[r2SCAN on r2SCAN+rVV10 geometries] clean Cu₂O(111), surface Cu atom (bonded to O, and to 2 C of the adsorbate; 0.4 Å below the adsorbate-free surface's top heavy atom) beside intact adsorbed Ru(EtCp)2, adsorbed at a surface density of 0.81 × 10¹⁴ per cm² (remark: another termination may be more stable; the surface is metastable, as it has a lower form): ground-state QTAIM charge of Cu = 0.54 e, final-state partial charge on Cu from Bader analysis, including the charge of the core hole = 1.08 e